a Si vacancy with added 2 H near the interface of Si4O5N2 on Si(001) (3.4 angstroms inside the silicon from interface 1) was studied in r2SCAN (remark: one site in one model; this method missed its lab check), where its Si-H bond length (charge state 0) equals 1.490 Å, its harmonic Si-H stretch wavenumber (charge state 0) equals 2141 cm-1, its anharmonic Si-H stretch wavenumber (charge state 0) equals 2043 cm-1, its harmonic Si-D stretch wavenumber (charge state 0) equals 1540 cm-1 and its anharmonic Si-D stretch wavenumber (charge state 0) equals 1490 cm-1.